Calculated properties

Nd5Ir2 [C2/c]
functional: r2SCAN
remark: 4f moments left out
total magnetic moment per atom: 0.0 μB/atom

Ba4CaPdSi8B4O28 [Fmm2, orthorhombic]
functional: r2SCAN
total magnetic moment per atom: 0.0 μB/atom

Zr8C2O [C2/m, monoclinic]
functional: r2SCAN
total magnetic moment per atom: 0.0 μB/atom

lanthanum lutetium oxide LaLuO2 [R-3m, rhombohedral]
functional: r²SCAN+rVV10
total magnetic moment per atom: 0.0 μB/atom

MgZnSeS [P3m1, trigonal]
functional: HSE06
total magnetic moment per atom: 0.0 μB/atom

rubidium niobium nitride RbNbN2 [Pbca, orthorhombic]
functional: r2SCAN
total magnetic moment per atom: 0.0 μB/atom

BiGe2Te4 [C2/m, monoclinic]
functional: r²SCAN+rVV10
total magnetic moment per atom: 0.0 μB/atom

FeRh6Al3 intermetallic [P2_1/m, monoclinic]
functional: r2SCAN
remark: the magnetic order is undecided
total magnetic moment per atom: 0.0 μB/atom

Ba7B4S13 [C2/c, monoclinic]
functional: r²SCAN+rVV10
total magnetic moment per atom: 0.0 μB/atom

Cu2CdIn2Se5 [C2221]
functional: r2SCAN
total magnetic moment per atom: 0.0 μB/atom

Ba4In2Te2S5 [P4/mbm, tetragonal]
functional: r2SCAN
total magnetic moment per atom: 0.0 μB/atom

RbKCO3 [C2/c, monoclinic]
functional: HSE06
total magnetic moment per atom: 0.0 μB/atom

LiPdIn2 intermetallic [Fm-3m, cubic]
functional: r2SCAN
total magnetic moment per atom: 0.0 μB/atom

Sc6VO12 [R-3]
functional: r2SCAN
total magnetic moment per atom: 0.1 μB/atom

Nb3AsTe3 [P63/m]
functional: r2SCAN
total magnetic moment per atom: 0.0 μB/atom

strontium zirconium fluoride SrZrF6 [Cmme, orthorhombic]
functional: r2SCAN
total magnetic moment per atom: 0.0 μB/atom